At the PET-MAD-S 1.6 (machine-learned potential) level, Y3Ir (Cmcm) (at 6 GPa) shows an average volume per atom of 24.7 Å3/atom. At the SevenNet-l3i5 (machine-learned potential) level, MnPdNi intermetallic (C2/m, #12) (at 5 GPa) (remark: doubtful: it relaxed to a cell whose proportions differ from the given one's by over 8%) shows an average volume per atom of 12.6 Å3/atom. According to PET-OMat-S (machine-learned potential), the yttrium cobalt ruthenium germanide Y$_{2}$Co$_{3}$RuGe$_{4}$ (P-4m2, #115) has a G$_{VRH}$ of 60.74 GPa, a Young's modulus (Voigt–Reuss–Hill average) of 156.6 GPa, an elastic stiffness constant C$_{11}$ of 193.1 GPa, an elastic stiffness constant C$_{12}$ of 72.37 GPa, an elastic stiffness constant C$_{13}$ of 98.84 GPa and an elastic stiffness constant C$_{33}$ of 190.0 GPa. According to DFT-HSE06, Ti$_{3}$RhCo$_{4}$Ir$_{4}$ intermetallic (P2/m, #10) has a D(E) averaged from about 0.4 eV below to about 0.4 eV above E$_{F}$ of 0.377 states/eV per atom, a spin polarization near E$_{F}$ of -20.51 % and a highest spin magnetic moment among all atomic sites of 2.210 μ_B. At the DFT-r2SCAN level, the barium osmium platinum oxide BaOsPtO$_{6}$ (P-31c, #163) (remark: doubtful: the average over energy may be far from the value at the Fermi level itself, and can even change the other way) shows a D(E) averaged from about 0.4 eV below to about 0.4 eV above E$_{F}$ of 0.295 states/eV per atom. At the DFT-PBEsol level, InAl$_{3}$NSb$_{3}$ (Pmm2, #25) shows a ρ of 5.029 g/cm^3, a mean nearest-neighbour distance of 2.443 Å, an a of 4.054 Å, a unit-cell edge length b of 4.138 Å, a unit-cell parameter c of 11.32 Å and a mean N-site bond distance (CN = 4) of 2.112 Å. At the PET-OMat-S (machine-learned potential) level, Ni8AgIn3 (P-6m2) shows an elastic stiffness constant C$_{11}$ of 179.5 GPa, an elastic stiffness constant C$_{12}$ of 186.7 GPa, an elastic stiffness constant C$_{13}$ of 60.42 GPa, an elastic stiffness constant C$_{33}$ of 294.1 GPa and an elastic stiffness constant C$_{44}$ of 12.43 GPa. According to r²SCAN+D3(BJ)-ATM, C$_{22}$H$_{18}$N$_{4}$O$_{6}$S$_{2}$ (P2$_{1}$/c, #14) (+0.5% uniaxial strain along [100]) has a computed smallest direct gap of 1.609 eV. According to HSE06+D3, YSCl (Pmmn) has a computed E$_{gap}$ of 3.96 eV. At the DFT-HSE06 level, the lutetium nickel phosphide LuNiP$_{2}$ (P4/nmm, #129) shows an enthalpy of formation of -1.01 eV per atom. According to DFT-PBEsol, the nickel germanide Ni$_{2}$Ge (P-62m, #189) has a D(E) averaged from about 0.2 eV below to about 0.2 eV above E$_{F}$ of 0.352 states/eV per atom and a total energy with respect to the Pnma structure of 6.12 meV atom⁻¹. According to DFT-HSE06, La2CoSn (Pnma) has a D(E) averaged from about 0.4 eV below to about 0.4 eV above E$_{F}$ of 0.507 states/eV per atom, a spin polarization near E$_{F}$ of -7.41 % and a highest spin magnetic moment among all atomic sites of 1.727 μ_B. According to r²SCAN+D3(BJ), ordered PtSe$_{1.8}$Te$_{0.2}$ (Cm, #8) (-3.6% uniaxial strain along [001]) has an average volume per atom of 21.2 Å3/atom. At the PET-MAD-S 1.6 (machine-learned potential) level, the beryllium copper lead telluride BeCu$_{2}$PbTe$_{4}$ (I-4, #82) shows an elastic stiffness constant C$_{44}$ of 23.77 GPa, a Voigt-Reuss-Hill Poisson ratio ν$_{VRH}$ of 0.332, a longitudinal acoustic velocity (polycrystalline average) of 3.324 km/s, a polycrystalline transverse sound velocity of 1.668 km/s and a Debye temperature from elastic constants of 183.2 K. Experimentally, unstrained Np (β, P4/nmm) has a band gap of 0 eV (metallic, no gap). According to DFT-PBEsol, Np (P4/nmm, #129) (+3.6% biaxial strain in the (001) plane) has a computed E$_{gap}$ of 0.00 eV. At the vdW-DF3-opt1 level, NbF4 (I4/mmm) (+1% biaxial strain in the (001) plane) shows a computed E$_{gap}$ of 0.00 eV.